Computed values

Calculations on In4GaN5 (space group R-3m) with MACE-MPA-0 (machine-learned potential) yield a bulk modulus of 177 GPa.
Calculations on orthorhombic LaY2RhPd2In3 (space group Amm2, no. 38) with MACE-MPA-0 (machine-learned potential) yield a bulk modulus of 81 GPa.
Calculations on orthorhombic HfMo2N2 (space group Immm, no. 71) with PET-OMAD-S (machine-learned potential) yield a bulk modulus of 281 GPa.
Calculations on tetragonal ZrSn2 (space group I41/amd, no. 141) with PET-OMat-S (machine-learned potential) yield a bulk modulus of 76 GPa.
With HSE06+D3, we obtain for Al3InS4F4 (space group P3m1) a bulk modulus of 38 GPa.
With PET-MAD-S 1.6 (machine-learned potential), we obtain for hexagonal CaRh3Sn2 (space group P6/mmm, no. 191) a bulk modulus of 113 GPa.
Calculations on rhombohedral Sc8Si4TeSe3 (space group R-3m, no. 166) with r²SCAN yield a bulk modulus of 77 GPa.
With PET-OMat-S (machine-learned potential), we obtain for Cu2CdGeS3Se (space group Cm) a bulk modulus of 65 GPa.